At the r2SCAN level, the (0001) face of titanium vanadium arsenide Ti3V2As3 (space group P6_3/mcm, no. 193) (remark: on (0001), with the saddle 0.24 eV below the gas) shows a barrier to splitting gaseous NH3 in r2SCAN of 0.00 eV.

According to r2SCAN, Bi1 Ge3 Th4(100) (space group Pm-3m, no. 221) (remark: on the ThGe side of (100), with the saddle 0.16 eV below the gas) has a barrier to splitting gaseous NH3 in r2SCAN of 0.00 eV.

According to r2SCAN, the (131) surface of LaCoGe2 (space group Cmcm) (remark: on (131), with the saddle 0.10 eV below the gas) has a barrier to splitting gaseous NH3 in r2SCAN of 0.00 eV.

According to r2SCAN, Cu2 Ge2 N2 Sr1 Th1(111) (space group P4mm, no. 99) (remark: on the second side of (111), with the saddle 0.24 eV below the gas) has a barrier to splitting gaseous NH3 in r2SCAN of 0.00 eV.

At the r2SCAN level, intermetallic Yb2NiCdSn2(011) (space group Pmc2_1, no. 26) (remark: on the Yb2NiSn side of (011), with the saddle 0.32 eV below the gas) shows a barrier to splitting gaseous NH3 in r2SCAN of 0.00 eV.

At the r2SCAN level, wurtzite-derived orthorhombic zinc tin nitride(120) (space group Pna2_1, no. 33) (remark: on (120), with the saddle 1.31 eV below the gas) shows a barrier to splitting gaseous NH3 in r2SCAN of 0.00 eV.

At the r2SCAN level, Ca4 Na2 O4 Sn3 Sr5(110) (space group Cmmm, no. 65) (remark: on (110), with the saddle 0.46 eV below the gas) shows a barrier to splitting gaseous NH3 in r2SCAN of 0.00 eV.

According to r2SCAN, the (10-14) surface of Sc2CSe (space group R-3m) (remark: on (10−14), with the saddle 0.32 eV below the gas) has a barrier to splitting gaseous NH3 in r2SCAN of 0.00 eV.

According to r2SCAN, ordered Ca2Sn0.5Ge0.5(100) (space group P2_1/m, no. 11) (remark: on (100), with the saddle 0.05 eV below the gas) has a barrier to splitting gaseous NH3 in r2SCAN of 0.00 eV.

At the r2SCAN level, Ba4 Ge1 O3(103) (space group P2_1/m, no. 11) (remark: on (103), with the saddle 0.35 eV below the gas) shows a barrier to splitting gaseous NH3 in r2SCAN of 0.00 eV.

At the r2SCAN level, the (11-20) face of strontium lanthanum indium arsenide SrLaIn2As3 (space group P3m1, no. 156) (remark: on (11−20), with the saddle 0.35 eV below the gas) shows a barrier to splitting gaseous NH3 in r2SCAN of 0.00 eV.

According to r2SCAN, the (221) face of neodymium tantalum nitride Nd3TaN4 (space group C2/c, no. 15) (remark: on (221), with the saddle 0.33 eV below the gas) has a barrier to splitting gaseous NH3 in r2SCAN of 0.00 eV.

According to r2SCAN, intermetallic UAu2Al2(112) (space group P4/nmm, no. 129) (remark: on (112), with the saddle 0.13 eV below the gas) has a barrier to splitting gaseous NH3 in r2SCAN of 0.00 eV.

At the r2SCAN level, intermetallic Sr5CuIn2(211) (space group Ima2, no. 46) (remark: on the first side of (211), with the saddle 0.03 eV below the gas) shows a barrier to splitting gaseous NH3 in r2SCAN of 0.00 eV.

According to r2SCAN, the (101) surface of TiMnFe2Ni4Sb4 (space group P-42m) (remark: on the TiFeNi2Sb2 side of (101), with the saddle 0.61 eV below the gas) has a barrier to splitting gaseous NH3 in r2SCAN of 0.00 eV.

According to r2SCAN, Cu1 Ge1 N1 Th1(001) (space group P4/nmm, no. 129) (remark: on the Th side of (001), nearest to Th) has a barrier to splitting gaseous NH3 in r2SCAN of 0.36 eV, a barrier to splitting adsorbed NH3 in r2SCAN of 1.16 eV, a transition-state energy for splitting NH3 in r2SCAN of 0.36 eV and an energy of NH3's fragments side by side in r2SCAN of -1.72 eV.

According to r2SCAN, La18 O1 Te35(001) (space group Pm, no. 6) (remark: on the OTe8 side of (001), with the saddle 0.56 eV below the gas) has a barrier to splitting gaseous NH3 in r2SCAN of 0.00 eV.

According to r2SCAN, the (001) surface of Th4N5H (space group P2/m) (remark: on (001), with the saddle 0.38 eV below the gas) has a barrier to splitting gaseous NH3 in r2SCAN of 0.00 eV.

According to r2SCAN, the (110) face of lanthanum cobalt silicide LaCoSi2 (space group Cmcm, no. 63) (remark: on (110), with the saddle 0.05 eV below the gas) has a barrier to splitting gaseous NH3 in r2SCAN of 0.00 eV.

According to r2SCAN, intermetallic TiNi14Al(101) (space group P4/mmm, no. 123) (remark: on the TiNi7 side of (101), with the saddle 0.41 eV below the gas) has a barrier to splitting gaseous NH3 in r2SCAN of 0.00 eV.

At the r2SCAN level, the (100) face of samarium titanium oxide SmTiO3 (space group Pnma, no. 62) (remark: on (100), with the saddle 0.51 eV below the gas) shows a barrier to splitting gaseous NH3 in r2SCAN of 0.00 eV.

According to r2SCAN, β-tungsten monoboride(111) (remark: on (111), nearest to B and W) has a barrier to splitting gaseous NH3 in r2SCAN of 0.31 eV, a barrier to splitting adsorbed NH3 in r2SCAN of 1.54 eV, a transition-state energy for splitting NH3 in r2SCAN of 0.31 eV and an energy of NH3's fragments side by side in r2SCAN of -0.39 eV.

According to r2SCAN, β-zirconium monosilicide(111) (space group Cmcm, no. 63) (remark: on (111), nearest to Si and Zr) has a barrier to splitting gaseous NH3 in r2SCAN of 0.06 eV, a barrier to splitting adsorbed NH3 in r2SCAN of 1.10 eV and a transition-state energy for splitting NH3 in r2SCAN of 0.06 eV.

At the r2SCAN level, the (001) face of calcium silver nitride Ca2AgN (space group Cmcm, no. 63) (remark: on (001), with the saddle 0.40 eV below the gas) shows a barrier to splitting gaseous NH3 in r2SCAN of 0.00 eV.